Computed values

According to r2SCAN + spin-orbit coupling, hole carriers in paraelectric LiNbO<sub>3</sub> has a Seebeck coefficient (1e+18 cm⁻³ doping, 300 K) of 742 μV/K, a Seebeck coefficient (1e+19 cm⁻³ doping, 300 K) of 544 μV/K, a Seebeck coefficient (1e+20 cm⁻³ doping, 300 K) of 347 μV/K and a Seebeck coefficient (1e+21 cm⁻³ doping, 300 K) of 166 μV/K.